Simulation summary

| Compound | Symmetry | System | Functional | Result |
|---|---|---|---|---|
| trigonal AlN3Y2 | P-3m1, no. 164 | on the lattice of Sc2AlN3 | PET-MAD-S 1.6 (machine-learned potential) | bulk modulus 358 GPa |
| orthorhombic Al3RhRu2 | Cmmm, no. 65 | - | PBEsol+DMFT | largest lasting moment of a d shell in the paramagnet 0.123 μB; largest instantaneous moment of a d shell 1.378 μB; mass enhancement of the quasiparticles 1.157 |
| beta-Sn | I41/amd | +2% biaxial strain in the (110) plane, other dimensions held | r²SCAN | mean distance to the nearest neighbour 3.073 Å; shortest distance from Sn to its first shell of neighbours 3.073 Å; longest distance from Sn to its first shell of neighbours 3.270 Å |
| cubic HfIn3N4 | Pm-3m, no. 221 | +1.6% biaxial strain in the (110) plane | LDA | density of states within about 0.2 eV of the Fermi level 0.266 states/eV per atom |
| monoclinic AlAs4GaInV | Pm, no. 6 | +0.8% uniaxial strain along [100] | r2SCAN+D3(BJ) | volume 24.1 Å³ per atom |
| AsSeCl | P21/m | - | TASK | hole mass (harmonic mean over directions) 1.203 m_e |
| ZnCdTi4O10 | Amm2 | - | r²SCAN | hole mass (harmonic mean over directions) 1.902 m_e; highest zone-centre vibration of the computed cell 970.3 cm⁻¹; energy of mixing from ZnTi2O5 and CdTi2O5 in the Cmcm structure 8.514 meV/atom |
| hexagonal AsCaCdH | P63mc, no. 186 | +0.5% uniaxial strain along [11-20] | r²SCAN | energy relative to the unstrained cell 0.131 meV/atom; uniaxial stress, positive in tension 0.415 GPa |